At the DFT-HSE06 level, Zr2Ta3Ge4(010) surface (P21/c, monoclinic) (3.5 Å slab) (remark: doubtful: it includes the strain energy of another functional's geometry) shows an E_surf of 2.3 J/m². At the GAM level, the (0001) surface of Ti6Al2O (P-3m1) (13.9 Å film) (remark: doubtful: it includes the strain energy of another functional's geometry) shows an E_surf of 2.8 J/m².